Calculated properties

hybrid DFT (HSE06) run on Ca3PbO (P63/mmc) finished: magnetic moment per atom = 0.00 Bohr magnetons per atom
DFT (r2SCAN) run on trigonal Ni₂₀As₁₇Te₈(0001) surface (P-3m1, trigonal), spin-unpolarized finished: work function φ = 4.40 eV
hybrid DFT (HSE06) run on Zn2GeO4 (R-3) finished: theoretical smallest valence-to-conduction band separation at the same k-point = 4.07 eV, theoretical electronic band gap E_g with SOC included = 4.07 eV; vs expt.: band gap 4.68 eV, band gap 4.9 eV (300 K)
DFT (r2SCAN) run on cubic Pd₃Sc₄Si (Im-3m, cubic) finished: B_0 = 115 GPa